Simulation summary

With DFT-PBEsol, we obtain for a (10$\bar{1}$0) slab of Pt$_{7}$Rh$_{2}$ in P$\bar{3}$1m, No. 162 (thickness t = 4.1 Å) a work function of 5.18 eV.
Calculations on a (110) film of La3CuO6 (about 10 Å thick (on the ordered crystal's own axes), with S for the outermost O) with HSEsol yield a valence band maximum below the vacuum level of 6.38 eV.
Calculations on a (0 1 0) slab of MoZr$_{2}$HfC$_{4}$ in C2/m, No. 12 (thickness t = 4.8 Å) with HSE12 yield an electronic DOS in a window of about ±0.2 eV centered on the Fermi energy of 0.249 states/eV per atom.
Calculations on CsSnTe2S in P-1 with DFT (LDA) (remark: doubtful: it relaxed to a cell whose proportions differ from the given one's by over 8%) yield an E$_{form}$ of -0.61 eV per atom.
With SG4, we obtain for a neutral La interstitial in La2NiAg in P21/m (32-atom cell, from the pure elements) (remark: doubtful: it includes the strain energy of another functional's geometry) a ΔE$_{f}$ of 0.88 eV.
With HISS+SOC, we obtain for a sheet of RhTeBr in C2/m (2 layers) a calculated lowest direct band-gap energy E$_{dir}$ of 2.246 eV and a reciprocal of the direction-averaged inverse hole effective mass of 1.537 m_e.
Calculations on a neutral native cobalt interstitial (Co$_{\mathrm{i}}$) in CoBaS$_{2}$O$_{8}$ in C2/m, No. 12 (supercell size: 36 atoms) with r²SCANh (remark: doubtful) yield a calculated maximum gap around the Fermi energy of 1.475 eV.
With DFT-HSE06, we obtain for Lu$_{4}$Sr$_{3}$O$_{9}$ in R3, No. 146 an a of 5.868 Å and a lattice parameter c of 24.80 Å.
With DFT-PBEsol, we obtain for neutral zinc on the magnesium site (Zn$_{\mathrm{Mg}}$) (next to 2 Ba, 9 Mg and 1 Zn) in ZnMg$_{11}$Ba in P$\bar{1}$, No. 2 (26-atom simulation cell, with respect to the elemental phases) a ΔE$_{f}$ of 0.01 eV.
Calculations on a neutral S-on-Se antisite defect (SSe) in a sheet of ordered GaTe0.25Se0.25S0.5 (supercell of 32 atoms) with DFT-PBEsol yield a geometric thickness (center to center of the outermost atoms) of 5.076 Å, an average outward breathing displacement of the defect's nearest neighbours of -0.036 Å and a maximum atomic displacement in the host lattice of 0.048 Å.
Calculations on a phosphorus dopant on an oxygen site (P$_{\mathrm{O}}$) in ruthenium trioxide (RuO$_{3}$) in P6$_{3}$22, No. 182 (1 out of 18) with DFT-PBEsol yield a substitutional energy of -2.10 eV.
With PET-MAD-S 1.6 (machine-learned potential), we obtain for ZnAl$_{2}$Ga$_{2}$RuSc$_{3}$ in Amm2, No. 38 an E$_{form}$ of -0.67 eV per atom.